Calculated properties

1. amorphous ternary oxide containing indium and gallium in a mole ratio of 1 to 5, O atom (bonded to 1 In and 2 Ga at 1.84 to 2.10 Å), melt-quench model no. 5, without defects: HSE06 on r2SCAN geometries (remark: such values missed their lab check; a learned potential made the glass) electric quadrupole coupling constant C_Q of the O-17 nucleus 5.67 MHz
2. Ru at the coincidence interface of Mo(110) with bcc Ta(110), most stable site, one solute atom per 0.63 nm², matched at 9:8 surface cells, rotated by 19.5°, Ta strained by 1.1% and 1.1%: r²SCAN (remark: an idealized interface, with no sites tried inside the Ta; an atom of the conductor has entered the other material) distance between the ruthenium solute and its closest tantalum neighbor 2.60 Å, distance between the ruthenium solute and its closest molybdenum neighbor 2.68 Å, Bader charge of the Ru solute -1.33 e, Voronoi polyhedral volume of the Ru solute atom 16.2 Å^3
3. baddeleyite-type hafnium(IV) oxide, Ti$_{\mathrm{Hf}}$–H$_{\mathrm{i}}$ complex, total magnetization (μB): 1 for q = 0, 0 for q = -1, metastable minimum for q = 0: DD-r2SCAN (remark: one charge is never the lowest (negative U); a lower electronic state was found; such values missed their lab check) Franck–Condon relaxation energy in charge state 0 after a vertical transition from charge state -1 3.40 eV, Franck–Condon relaxation energy in charge state -1 after a vertical transition from charge state 0 2.55 eV
4. diamond cubic elemental silicon, Pt$_{\mathrm{Si}}$–H$_{\mathrm{i}}$ complex, ground-state configuration in each charge state: r²SCAN Ω$_{rel}$ at q = 0 1.4 Å^3, minimum dE_f/dε over defect orientations for biaxial tensile strain in the (001) plane, charge state 0 -26 meV/%, maximum dE_f/dε over defect orientations for biaxial tensile strain in the (001) plane, charge state 0 -3 meV/%, strain derivative of the defect formation energy for uniaxial stress along [110] (tensile strain positive), charge state 0, minimum over defect orientations -37 meV/%, rate of change of the formation energy with uniaxial-stress tensile strain along [110], q = 0, highest value over orientations 35 meV/%